According to DFT (PBE), the (100) face of Al$_2$GaP$_3$ (space group I$\bar{4}$m2) (5.8 Å film) has a surface formation energy of 0.90 J/m2.

According to r2SCAN meta-GGA, the (11$\bar{2}$0) face of wurtzite MgSe (10.5 Å film) has an avg. NN distance r$_{NN}$ of 2.524 angstrom, a height difference between the highest and lowest nuclei in the film of 8.690 angstrom and a minimum nearest-neighbour distance of 2.481 angstrom.

According to DFT (PBE), Al$_5$GaPSb$_5$ (space group Pm) has an electron effective mass of 0.11 m0.

At the DFT (PBEsol) level, the (100) face of Bi$_2$O$_2$S (space group I4/mmm) (7.6 Å film) shows a surface formation energy of 0.55 J/m2.